With optB88-vdW//rev-vdW-DF2, we obtain for the reaction NiCp(NO)* + H* → Ni(NO)* + CpH* on Ni/Si-terminated NiSi(010) (axes b < a < c) (remark: this method puts whole depositions too far uphill) a reaction energy (each species adsorbed separately) of -0.40 eV.
Calculations on HCOOH(a) → HCO(a) + OH(a) on Mo(321) precovered with 3.0 × 10¹⁴ (CH3)3CN/cm² (A = 1.67 nm²) with rev-vdW-DF2 (remark: not checked against measurements; the layer rearranges into a lower form than its reference; the layer has a lower arrangement that the search missed; the search may have missed a lower arrangement of the layer) yield a reaction energy (each species adsorbed separately) of -1.84 eV.
Calculations on the etch step *AlBr2 + *Br → AlBr3(g) (the Al is an adatom, and takes Br from the terrace) on RuAl(110) with 1.0 Br per nm² on its terrace (1.00 nm² cell) with r2SCAN+rVV10 (remark: not checked against measurements; r2SCAN+rVV10's magnetism here may be an artefact; the initial surface has a lower form) yield a reaction energy (to the separated products) of 3.14 eV and a reaction energy (to the adsorbed product in its lowest form found) of -0.03 eV.
Calculations on the transfer of one hydrogen atom from Si3H8* to the surface, leaving SiH3SiH2SiH2*, on Cl-modified CoSi(100) (Co/Si-terminated, 8.5 preadsorbed Cl/nm²) (A = 1.17 nm²) with r2SCAN+rVV10//rev-vdW-DF2 (remark: not checked against measurements; the surface itself rearranges; it may split as it lands; the layer rearranges into a higher form than its reference, and a lower one may exist; the slab's lower magnetic state isn't used) yield a reaction energy (each species adsorbed separately) of 0.54 eV.
With RPBE//rev-vdW-DF2, we obtain for the reaction CH3C(CH3)CH3* → CH3C(CH2)CH3* + H* on Hf/N-terminated HfN(100) (remark: not checked against measurements) a reaction energy (each species adsorbed separately) of 0.25 eV.
Calculations on the etch step *Zn + *OH + HCl(g) + H2O(g) → *Zn-Cl + H2O(g) + H2O(g) (HCl turning OH into H2O, with H2O as the proton's relay) on hydroxylated w-ZnO(0001), bridging OH 5.6 nm⁻² (in-plane cell area of 1.08 nm²) with RPBE//r2SCAN+rVV10 (remark: not checked against measurements; other bonds change too; the polar slab has an unscreened field) yield a reaction energy (from the separated reactants to the adsorbed products, before desorption) of -2.31 eV.
Calculations on *CH3C(O)O → *CH3CO + *O over Pt(111) with r2SCAN+rVV10//rev-vdW-DF2 (remark: not checked against measurements) yield a reaction energy (each species adsorbed separately) of 0.54 eV.
Calculations on Si(CH3)2(CHCH2)* → Si(CH3)(CHCH2)* + CH3* on the Al/Cu-terminated η2-CuAl(001) surface, indexed with b < c < a with optB88-vdW//rev-vdW-DF2 (remark: not checked against measurements) yield a reaction energy (each species adsorbed separately) of 0.22 eV.